Computed values

Calculations on monoclinic ordered Ag₈Si₀.₅Ge₀.₅ [C2/m, No. 12] with optB88-vdW (remark: doubtful: it includes the strain energy of another functional's geometry) yield an alloy formation enthalpy from the I4/mmm parent compounds Ag₈Ge and Ag₈Si of 0.362 meV atom⁻¹.